Calculated properties

## W2Mo2Ge3Si5 (Pm)
DFT-PBEsol results
calculated band gap: 0.00 eV

## hexagonal InBNP (P6̄m2)
PBE+D3 results
B0: 65 GPa

## Pb2AlNbO6 (Amm2)
DFT-PBEsol results
calculated band gap: 1.30 eV

## trigonal Zr₃C₂N (P3̄1m)
DFT-PBEsol results
ΔHf: -1.12 eV atom⁻¹